Simulation summary

amorphous indium zinc oxide with an atomic In:Zn ratio of 1:2, O atom (neighbours Zn at 1.97 Å (which has 4 O), Zn at 2.00 Å (4 O), In at 2.12 Å (6 O), Zn at 2.19 Å (5 O)), pristine, quenched model 3, 1 eV broadening, energies calibrated against the measured ZnO peak
functional: r2SCAN with a full core hole
remark: not checked against measurements; a learned potential made the glass
O K-edge XAS peak cross-section (1st of 4 peaks): 0.90 Mb
absolute height of the 2nd of 4 peaks in the oxygen K-edge absorption spectrum: 0.67 Mb
O K-edge absorption cross section at the 3rd of 4 peaks: 0.91 Mb
σ_abs at the 4th of 4 O K-edge maxima: 0.41 Mb

non-crystalline In–Ga–Zn oxide with [In]:[Ga]:[Zn] = 3:2:1, O atom (of a hydroxyl; neighbours Zn at 2.03 Å (which has 4 O), In at 2.23 Å (5 O), In at 2.24 Å (6 O); H at 0.969 Å; 0.97 Å from the defect) at interstitial H (charge +1; as a hydroxyl; nearest metals Zn at 2.3 Å, In at 2.4 Å, In at 2.6 Å, In at 2.7 Å and In at 3.5 Å), broadening = 1 eV, energy calibrated to expt. ZnO peak
functional: r2SCAN with half a core hole
remark: not checked against measurements; a learned potential made the glass
O K-edge XAS peak cross-section (1st of 4 peaks): 0.82 Mb
absolute height of the 2nd of 4 peaks in the oxygen K-edge absorption spectrum: 0.73 Mb
O K-edge absorption cross section at the 3rd of 4 peaks: 1.35 Mb
σ_abs at the 4th of 4 O K-edge maxima: 1.08 Mb

a-InGaZnO4 cooled at a rate of 3 × 10¹² K/s, O atom (neighbours Zn at 1.87 Å (which has 4 O), Ga at 1.93 Å (5 O), In at 2.09 Å (5 O)), pristine, quenched model 5, 1 eV broadening, energies calibrated against the measured ZnO peak
functional: r2SCAN with half a core hole
remark: not checked against measurements; a learned potential made the glass
O K-edge XAS peak cross-section (1st of 3 peaks): 0.93 Mb
absolute height of the 2nd of 3 peaks in the oxygen K-edge absorption spectrum: 1.03 Mb
O K-edge absorption cross section at the 3rd of 3 peaks: 0.56 Mb

amorphous gallium zinc oxide with an atomic Ga:Zn ratio of 2:1, O atom (neighbours Ga at 1.90 Å (which has 4 O), Ga at 1.90 Å (4 O), Ga at 1.95 Å (4 O); 2.37 Å from the defect) at an O vacancy (charge +2; the missing O was bonded to 2 Ga and 2 Zn; nearest metals Ga at 2.2 Å, Zn at 2.4 Å, Ga at 2.4 Å, Zn at 2.7 Å and Zn at 2.8 Å), broadening = 1 eV, energy calibrated to expt. ZnO peak
functional: r2SCAN with half a core hole
remark: not checked against measurements; a learned potential made the glass
O K-edge XAS peak cross-section (1st of 2 peaks): 1.22 Mb
absolute height of the 2nd of 2 peaks in the oxygen K-edge absorption spectrum: 0.88 Mb

non-crystalline In–Ga–Zn oxide with [In]:[Ga]:[Zn] = 1:3:2, O atom (of a hydroxyl; neighbours Ga at 1.88 Å (which has 5 O), In at 2.59 Å (6 O); H at 0.968 Å; 0.97 Å from the defect) at interstitial H (charge +1; as a hydroxyl; nearest metals Ga at 2.4 Å, Zn at 2.6 Å, In at 3.0 Å, Ga at 3.1 Å and Zn at 3.3 Å), broadening = 1 eV, energy calibrated to expt. ZnO peak
functional: LAK with a full core hole on r2SCAN geometries
remark: not checked against measurements; a learned potential made the glass
O K-edge XAS peak cross-section (1st of 3 peaks): 1.33 Mb
absolute height of the 2nd of 3 peaks in the oxygen K-edge absorption spectrum: 0.83 Mb
O K-edge absorption cross section at the 3rd of 3 peaks: 0.40 Mb

amorphous indium gallium oxide with an atomic In:Ga ratio of 1:5, O atom (neighbours Ga at 1.81 Å (which has 5 O), Ga at 1.84 Å (4 O), Ga at 2.31 Å (6 O)), pristine, quenched model 2, 1 eV broadening, energies calibrated against the measured ZnO peak
functional: LAK with a full core hole on r2SCAN geometries
remark: not checked against measurements; a learned potential made the glass
O K-edge XAS peak cross-section (1st of 2 peaks): 0.97 Mb
absolute height of the 2nd of 2 peaks in the oxygen K-edge absorption spectrum: 0.92 Mb

amorphous gallium zinc oxide with an atomic Ga:Zn ratio of 1:5, O atom (neighbours Zn at 1.87 Å (which has 4 O), Zn at 1.89 Å (4 O), Zn at 1.90 Å (4 O)), pristine, quenched model 3, 1 eV broadening, energies calibrated against the measured ZnO peak
functional: r2SCAN with half a core hole
remark: not checked against measurements; a learned potential made the glass
O K-edge XAS peak cross-section (1st of 3 peaks): 1.23 Mb
absolute height of the 2nd of 3 peaks in the oxygen K-edge absorption spectrum: 0.53 Mb
O K-edge absorption cross section at the 3rd of 3 peaks: 0.54 Mb

non-crystalline In–Ga–Zn oxide with [In]:[Ga]:[Zn] = 2:3:1, mean spectrum of 8 random O atoms, pristine, quenched model 8, 1 eV broadening, energies calibrated against the measured ZnO peak
functional: r2SCAN with half a core hole
remark: not checked against measurements; a learned potential made the glass
O K-edge XAS peak cross-section (1st of 2 peaks): 0.96 Mb
absolute height of the 2nd of 2 peaks in the oxygen K-edge absorption spectrum: 0.99 Mb

non-crystalline In–Ga–Zn oxide with [In]:[Ga]:[Zn] = 2:1:3, O atom (neighbours Zn at 1.91 Å (which has 4 O), Zn at 1.92 Å (4 O), Zn at 1.98 Å (4 O), Zn at 2.07 Å (4 O)), pristine, quenched model 4, 1 eV broadening, energies calibrated against the measured ZnO peak
functional: LAK with a full core hole on r2SCAN geometries
remark: not checked against measurements; a learned potential made the glass
O K-edge XAS peak cross-section (1st of 2 peaks): 1.04 Mb
absolute height of the 2nd of 2 peaks in the oxygen K-edge absorption spectrum: 0.81 Mb

amorphous gallium zinc oxide with an atomic Ga:Zn ratio of 1:2, O atom (neighbours Ga at 1.85 Å (which has 4 O), Ga at 1.91 Å (3 O), Zn at 1.94 Å (4 O); 3.21 Å from the defect) at an O vacancy (charge 0; the missing O was bonded to 3 Ga; nearest metals Ga at 1.4 Å, Ga at 1.7 Å, Ga at 2.4 Å, Zn at 3.4 Å and Zn at 3.7 Å), broadening = 1 eV, energy calibrated to expt. ZnO peak
functional: r2SCAN with a full core hole
remark: not checked against measurements; a learned potential made the glass; includes a lasting rearrangement of the glass
O K-edge XAS peak cross-section (1st of 2 peaks): 1.04 Mb
absolute height of the 2nd of 2 peaks in the oxygen K-edge absorption spectrum: 1.05 Mb

amorphous gallium zinc oxide with an atomic Ga:Zn ratio of 1:1, O atom (neighbours Ga at 1.78 Å (which has 4 O), Ga at 1.78 Å (4 O)), pristine, quenched model 1, 1 eV broadening, energies calibrated against the measured ZnO peak
functional: LAK with a full core hole on r2SCAN geometries
remark: not checked against measurements; a learned potential made the glass
X-ray absorption cross section at the single peak of the oxygen K edge: 1.01 Mb

amorphous indium gallium oxide with an atomic In:Ga ratio of 1:2, O atom (neighbours Ga at 1.81 Å (which has 4 O), Ga at 1.87 Å (4 O), In at 2.20 Å (6 O)), pristine, quenched model 6, 1 eV broadening, energies calibrated against the measured ZnO peak
functional: r2SCAN with a full core hole
remark: not checked against measurements; a learned potential made the glass
O K-edge XAS peak cross-section (1st of 3 peaks): 1.09 Mb
absolute height of the 2nd of 3 peaks in the oxygen K-edge absorption spectrum: 1.08 Mb
O K-edge absorption cross section at the 3rd of 3 peaks: 0.59 Mb